Calculated properties

r²SCAN predicts that an added oxygen atom in amorphous Ni50Ta50 (in one cell, at the highest saddle of the easiest endless path, with nearby atoms Ni 1.88, Ta 2.05, Ta 2.07, Ta 2.15, Ta 2.59 Å away, without zero-point energy) (remark: not checked against measurements; for H in metallic glasses such barriers are mostly above the measured ones; a learned potential made the glass) has an activation energy of permeability (per atom, from triplet-state O2 gas) of -1.89 eV and a diffusion energy barrier of 2.06 eV. r²SCAN predicts that an added chlorine atom in amorphous Ta75Si25 (in one cell, at the highest saddle of the easiest endless path, with nearby atoms Si 2.34, Ta 2.37, Ta 2.38, Ta 2.40, Ta 2.80 Å away, without zero-point energy) (remark: not checked against measurements; for H in metallic glasses such barriers are mostly above the measured ones; a learned potential made the glass) has an Ea for permeation from Cl2(g) per atom of 3.28 eV. r²SCAN predicts that an added sulfur atom in amorphous Ta36Si14N50 (one supercell, rate-limiting saddle of the lowest-barrier percolating path, Si at 2.03 Å and Ta at 2.34, 2.61 and 2.63 Å nearby, without ZPE) (remark: not checked against measurements; a cell of the glass isn't fully settled; the settled glass's own saddles weren't calculated, which makes the barrier unsure; for H in metallic glasses such barriers are mostly above the measured ones; a learned potential made the glass) has an activation energy of permeability (per atom, from triplet-state S2 gas) of 2.45 eV. RPBE on rescaled r2SCAN geometries gives an added nitrogen atom in amorphous W2C (averaged over cells, excluding ZPE) (remark: not checked against measurements; the chain of hops may not join up in DFT; for H in metallic glasses such barriers are mostly above the measured ones; a learned potential made the glass) an Ea for permeation from N2(g) per atom of 1.86 eV.